Simulation summary

HSE06 on r²SCAN geometries run on indium(III) nitride (space group P6_3mc), interstitial H at the I2 stacking fault on (0001), in the q = +1 charge state (remark: not checked against measurements) finished: segregation energy (on the lowest site in the fault, negative if bound, from the side of the polar fault on which the guest's energy is lower) = -0.018 eV, segregation energy (on the lowest site near the fault, negative if bound, from the side of the polar fault on which the guest's energy is lower) = -0.028 eV
PBEsol on r²SCAN geometries run on tantalum metal (space group Im-3m), Re on Ta's site at the top of the slip by 1/2[1-11] on (110) (remark: not checked against measurements) finished: segregation energy (on the site nearest the fault plane, negative if bound) = 0.339 eV, segregation energy (on the lowest site near the fault, negative if bound) = 0.004 eV